Simulation summary

r2SCAN gives the Ta3Ge4Si2(001) surface (space group No. 5) (20.0 Å thick) a work function of 4.3 eV.

PBE gives a neutral O vacancy in a sheet of ZnH2O2 (35-atom cell, from the pure elements) a defect formation energy of 3.4 eV.